Calculated properties

PET-OMat-S (machine-learned potential) run on CoFe2In (P4/mmm, #123) finished: bulk elastic modulus = 135 GPa